When triclinic C₉H₁₂CuN₄O₄ (space group P1̄, #2) is calculated with r²SCAN+rVV10 shifted to the HSE06 gap, the refractive index at 589 nm (at 18° from a) is 1.53, the refractive index at 589 nm (at 46° from b) is 1.78 and the refractive index at 589 nm (at 30° from c) is 1.87.